Compound  Space group  Method  Remark  Result  experimental value
MnPd2Cu5  Pbam  r²SCAN  -  largest atomic moment 4.03 μB; magnetisation 0.00 T; size of the spin polarisation at Fermi level 0.00 %; lead of parallel spins over the best other order -37 meV per magnetic atom  -
K2MgSnTe4  I-42m  HSE  -  net moment 0.00 μB per atom  -
tetragonal MgBeGe2As4  I-4  r2SCAN+rVV10  -  net moment 0.00 μB per atom  -
cubic Ga4Sb3As  P-43m  HSE  -  computed least direct gap 0.71 eV  GaAs0.25Sb0.75 (alloy, F-43m): band gap 0.68 eV (polycrystal, 300 K, optical)
orthorhombic intermetallic CaLaSn2  Amm2  the Boltzmann equation for a metal (r2SCAN, scaled by Ziman's formula, with PBEsol's spin-orbit correction)  -  phonon-limited resistivity at 77 K by Ziman's formula in r2SCAN, with any correction for spin-orbit coupling 17.52 μΩ cm  -
Bi5Ir2O12  C2/m  r2SCAN+rVV10  the magnetic order is undecided  largest atomic moment 0.24 μB; magnetisation 0.00 T; size of the spin polarisation at Fermi level 0.00 %; lead of parallel spins over the best other order -6 meV per magnetic atom  -
monoclinic KSbS2  C2/c  r2SCAN+rVV10  without LO-TO splitting  top optical phonon 331 cm⁻¹  -
orthorhombic erbium iron cobalt boride ErFe2Co2B(112) surface  Cmm2  r²SCAN  -  surface energy 2.34 J/m²  -